r2SCAN-L predicts that RhPt2Pd in P4/mmm has an average DOS within approximately ±0.2 eV of the Fermi level of 2.053 states/eV per atom and a mean carrier speed at the Fermi energy of 2.611 10⁵ m/s.

DFT-r2SCAN gives GeSi6C in R3m (+2.4% uniaxial strain along [1-100]) an average DOS within approximately ±0.2 eV of the Fermi level of 0.036 states/eV per atom, an energy difference ΔE with respect to the unstrained lattice of 5.256 meV atom⁻¹ and a uniaxial stress σ (positive in tension) of 3.842 GPa.